At the rMS-RPBEl level, TaMnRhPt [Pmmm] (spins up-up-down) (remark: doubtful) shows an energy relative to the parallel start of 90.70 meV per Mn atom.

At the LDA level, MnYC2 [Cmcm] (spins 90° spiral) (remark: doubtful: it includes the strain energy of another functional's geometry) shows an energy relative to the parallel start of 2.342 meV per Mn atom.

At the SCAN+rVV10 level, Pd5MnAs [P4/mmm] (spins up-up-down) (remark: doubtful) shows an energy relative to the parallel start of 73.92 meV per Mn atom.

According to r2SCAN, RhMn2Se4 [C2/m] (spins up-up-down) (remark: doubtful) has an energy relative to the parallel start of -8.620 meV per Mn atom.